First-principles data

r2SCAN run on a-InGaZnO4 (cooling rate 270 K/ps), O atom (bonded to 1 In and 2 Ga; 3.46 Å from the defect) at interstitial H (charge +1; as a hydroxyl; nearest metals Ga at 2.3 Å, Ga at 2.5 Å, In at 3.2 Å, Ga at 3.4 Å and In at 3.5 Å) (remark: such values missed their lab check; a learned potential made the glass; includes a lasting rearrangement of the glass) finished: C_Q(¹⁷O) = 5.46 MHz, EFG tensor asymmetry = 0.48